Computed values

Crystal; Symmetry; System; Theory; Enthalpy of formation [eV per atom]
VWO4; C2/m, #12; -; r²SCAN; -2.44
Nb3ZnH; P42/mmc, #131; -; r²SCAN; -0.07
RbCu2SiS2F3; P-4, #81; -; HSE06; -1.80
TiWO5; Amm2, #38; NSP calculation; HSE06; -2.46